{"formula": "Ta at the Σ11 (332) symmetric tilt grain boundary about [1-10] in bcc Mo", "case": "most stable site, one solute atom per 0.93 nm²", "xc": "DFT-r2SCAN", "smallest Ta-Mo spacing around the Ta solute [angstrom]": 2.72, "QTAIM charge of the Ta solute [e]": 0.68, "Voronoi volume VV of solute Ta [Å3]": 18.4}